First-principles data

| Crystal | Symmetry | Case | Theory | Remark | Result |
|---|---|---|---|---|---|
| the gas-phase dissociative electron attachment e⁻ + SeI3 → SeI2 + I⁻ | - | - | PBE0-D3(BJ)//ωB97X-D3(BJ) | not checked against measurements | thermochemical threshold at 0 K -2.38 eV |
| amorphous gallium zinc oxide with an atomic Ga:Zn ratio of 5:1 | - | O atom (neighbours Ga at 1.80 Å (which has 4 O), Ga at 1.83 Å (3 O); 2.72 Å from the defect) at an O vacancy holding one H (charge 0; as H on metal; the missing O was bonded to 3 Ga; nearest metals Ga at 1.7 Å, Ga at 1.9 Å, Ga at 2.1 Å, Ga at 3.4 Å and Ga at 3.5 Å) | r2SCAN | not checked against measurements; a learned potential made the glass; it may ionize in a larger cell; this form is never the stable one in HSE06 | isotropic component of the ¹⁷O hyperfine tensor -130 MHz; smallest-magnitude principal value of the ¹⁷O hyperfine tensor -115 MHz; ¹⁷O HFC tensor principal value of intermediate magnitude -115 MHz; largest-magnitude principal value of the ¹⁷O hyperfine tensor -160 MHz |
| [Pt(C3H2O4)(H2O)2] (solvent: water) | - | square planar, singlet, ligand bound by 2 carboxyl O; ligand, in any protonation state: malonate | ωB97M-V/SMD//B3LYP-D4 with 12 explicit outer waters | - | net IAO charge on the outer-sphere waters 0.12 e |
| bond scission in SiH3SiH* giving SiH3* and SiH* on C49-TiSi2(021) terminated by Si atoms (lattice constants a < c < b) | - | - | rev-vdW-DF2 | - | d(Si–Si) at the saddle point for the bond being cleaved 2.68 Å; TS imaginary mode frequency with a frozen slab (absolute value) 61 1/cm; q_ads(TS), net Bader charge -0.46 e; zero-point energy contribution to the forward activation barrier -0.03 eV |
| aqueous cleavage of the As-O bond of As(OH)2-OAs(OH)2 (a cluster model of the native oxide of a III-V compound of As) by HF | - | 3 additional explicit water molecules, 1 M etchant, direct pathway without adduct formation | PBE0-D3(BJ)/SMD//B3LYP-D4 | this method missed its lab check | ΔG‡ at 25 °C (maximum rise in G from the reactants or any prior minimum) 71.0 kJ/mol; decadic logarithm of the Eyring–Polanyi rate per bond in s⁻¹ at 25 °C with etchant at 1 mol dm⁻³ 0.4 |
| zinc-blende GaP | F-43m | interstitial W, in the growth that favours it most, with chemical potentials relative to the elements of 0 eV for W | r2SCAN with HSE06 band edges | a lower state may be missing; an unsure finite-size correction; not checked against measurements | formation energy at the VBM for charge state +4 3.96 eV; formation energy at the VBM for charge state +3 3.75 eV |
| amorphous In-Ga-Zn oxide (In:Ga:Zn = 1:1:2) | - | Zn atom (bonded to 5 O at 2.05 to 2.10 Å), defect-free, quenched sample 6 | HSE06 on r2SCAN geometries | such values missed their lab check; a learned potential made the glass | ⁶⁷Zn quadrupole coupling constant (C_Q) 19.0 MHz |
| amorphous indium gallium oxide with an atomic In:Ga ratio of 1:1 | - | Ga atom (bonded to 4 O at 1.82 to 1.89 Å) (the higher in coupling of 2 such), quenched structure 1, no defects | r2SCAN with semicore states | such values missed their lab check; a learned potential made the glass | nuclear quadrupole coupling constant C_Q of ⁷¹Ga 14.6 MHz |
| isolated neutral Rh–Lu atom pair | - | sign convention: + for a positive Lu end, state: lowest found | scalar-relativistic r2SCAN | - | dipole moment at a separation of 0.35 Å -0.38 D; dipole moment at a separation of 0.4 Å 2.27 D; dipole moment at a separation of 0.45 Å -1.99 D; dipole moment at a separation of 0.5 Å -0.23 D; dipole moment at a separation of 0.6 Å 1.56 D; dipole moment at a separation of 0.7 Å 4.21 D |
| a-InGaZnO (In:Ga:Zn = 2:1:3) | - | O atom (neighbours In at 2.13 Å (which has 5 O), In at 2.16 Å (6 O), In at 2.20 Å (4 O), In at 2.32 Å (5 O); 3.13 Å from the defect) at an O vacancy (charge +1; the missing O was bonded to 3 In and 1 Zn; nearest metals Zn at 1.9 Å, In at 2.1 Å, In at 2.6 Å, In at 2.6 Å and In at 3.2 Å) | LAK on r2SCAN geometries | a learned potential made the glass; it may ionize in a larger cell; this form is never the stable one in HSE06 | s-orbital spin population in the atom's PAW sphere 0.006 electrons; l = 1 projected spin population in the atom's PAW augmentation sphere 0.050 electrons |
| the gas-phase ion-pair formation e⁻ + AlMe(OSiH3) → AlMe⁺ + SiH3O⁻ + e⁻ | - | - | ωB97M-V//ωB97X-D3(BJ) | not checked against measurements | thermochemical threshold at 0 K 8.66 eV |
| aluminum nitride (AlN) | - | W substitutional on Al, energetically preferred configuration in each charge state | HSE06 | not checked against measurements | minimum eigenvalue of the elastic dipole tensor P(q = +3), electron chemical potential at the VBM (positive for a defect that expands the host) 1.2 eV; middle of the three eigenvalues of the elastic dipole P, charge state q = +3, Fermi level pinned at the VBM, P > 0 for expansion 1.2 eV; elastic dipole tensor, max. principal value (q = +3, E_F at VBM, > 0 for expansion) 22.7 eV |
| gaseous YCl2(OEt) | - | - | PBE0-D3(BJ) | - | dipole moment 3.38 D; energy of the highest occupied molecular orbital -8.25 eV; calculated ΔE_HOMO-LUMO 5.99 eV; E_ZPVE 188.3 kJ/mol; molar entropy under standard conditions of pressure, 298 K 421 J/(mol K); harmonic frequency of the mode with the highest IR intensity 1194 1/cm |
| splitting of surface-bound N2H4 into 2 surface-bound NH2 fragments on molybdenum(110) with a pre-existing fluorine coverage of 10.7 atoms per nm² | - | slab cell with a surface area of 1.12 nm² | optB88-vdW//rev-vdW-DF2 | the same calculation in rev-vdW-DF2 missed its lab check on clean surfaces' barriers; the layer has a lower arrangement that the search missed | forward barrier E_a,fwd, referenced to the adsorbed reactant 0.69 eV; reverse activation barrier from the separately adsorbed products 2.77 eV; transition-state destabilisation relative to the clean surface, both energies referenced to the gas (positive = less stable) -0.02 eV |
| beta-gallium oxide | C2/m | Fe substitutional on Ga, charge 0, spin 5/2, on the Ga site with 6 O at a mean 2.00 Å, about Cs symmetry, nucleus: Fe with 6 O at 1.96 to 2.12 Å, part of the defect and with the most spin | DD-PBE0 on HSE06 geometries | - | Voronoi spin population of the atom 4.323 electrons |
| gas-phase reaction WI6 → WI5 + I | - | - | a collision-limit estimate on ωB97M-V//PBE0-D3(BJ) | not checked against measurements; unsure, as CCSD(T) disagrees; at the collision or kT/h limit | maximum possible log10 k∞ at 200 °C, k∞ in s⁻¹ 13.0; maximum possible log10 k∞ at 300 °C, k∞ in s⁻¹ 13.1; maximum possible log10 k∞ at 400 °C, k∞ in s⁻¹ 13.1 |
| inward migration of carbon at the Al/Co-terminated (110) surface of CoAl | - | 1.5 C atoms per nm², from the lowest-energy adsorption site to the lowest-energy subsurface site at depth ≤ 2.15 Å | BEEF-vdW on rescaled rev-vdW-DF2 geometries | not checked against measurements | overall electronic energy barrier (w/o ZPVE) 1.29 eV |
| C11b-phase WSi2 bicrystal boundary of symmetric tilt type, with grain boundary plane (109) and rotation axis [010] | - | - | r2SCAN | - | r_void,max (void center to nearest nucleus) 2.10 Å |
| amorphous SiO2 with 4.1 OH/nm² | - | Mo(CO)6 adsorbed on a full inhibitor layer of trimethoxy(phenyl)silane (bound by SiPh(OMe)3 + H* → SiC8H11O2* + CH4O; 2.1 per nm²), less one molecule per cell,, in-plane cell area 1.45 nm² | transition-state theory on r2SCAN+rVV10 | not checked against measurements; one patch of a glass that a learned potential made; the reference layer relaxed to a lower form; the slab has a lower form; with estimated vibrations | Arrhenius activation energy of molecular desorption at 250 °C 0.62 eV; log10(A_des / s⁻¹) for molecular desorption at 250 °C 16.4; log10 of the rate constant for non-dissociative desorption in s⁻¹ at 150 °C 9.0; log10 of the rate constant for non-dissociative desorption in s⁻¹ at 250 °C 10.4; log10 of the rate constant for non-dissociative desorption in s⁻¹ at 350 °C 11.4 |
| one Sb atom filling a monovacancy 2.2 Å beneath the Ta(110) surface | - | - | BEEF-vdW on rescaled rev-vdW-DF2 geometries | the same calculation in rev-vdW-DF2 missed its lab check on pure metals | E_form(Sb_Ta) with respect to SbH3(g) − 3/2 H2(g) and solid Ta -0.94 eV; energy of segregation from the corresponding site 4.6 Å deep to this site (negative if favorable) 0.53 eV |
| otherwise H-covered Si(110) | - | band of the bend of SiH bonded to Ge and two Si (2 modes per cell) at the reacting site before the step SiH4(g) → SiH3* + H* (at two bonded surface atoms (bare Ge and bare Ge)), 1.3 nm² cell | rev-vdW-DF2 | - | ω_harm (intensity-weighted mean) 595 1/cm |
| amorphous indium zinc oxide with an atomic In:Zn ratio of 1:3 | - | O atom (bonded to 2 In and 2 Zn; to 3 In and 1 Zn without the defect; 2.17 Å from the defect) at an O vacancy holding one H (charge -1; as H on metal; the missing O was bonded to 3 In and 1 Zn; nearest metals In at 1.7 Å, Zn at 2.0 Å, Zn at 2.2 Å, Zn at 2.7 Å and Zn at 3.0 Å) | r2SCAN | such values missed their lab check; a learned potential made the glass; it may ionize in a larger cell; metals trap two of the electrons, and in HSE06 such forms are almost never as stable as charge +1 | ¹⁷O NMR quadrupolar coupling parameter C_Q 3.85 MHz; quadrupolar asymmetry parameter η_Q 0.18 |
| TiN(111), with a full layer of O in the places of the next N | - | band of the symmetric Ti-O stretch of O bonded to three Ti (the highest in wavenumber of 3 such; one mode per cell), 0.9 nm² per periodic cell | PBEsol | an idealized termination | mean internuclear distance r of the bonds taking part in the stretch 1.959 Å |
| Cu substituting for one Ru atom in the top layer of the Al/Ru-terminated RuAl(110) surface | - | - | rev-vdW-DF2 | this method missed its lab check on pure metals | Cu-for-Ru substitution energy vs. solid copper and ruthenium -0.42 eV; energy of segregation from the corresponding site 4.2 Å deep to this site (negative if favorable) -0.75 eV |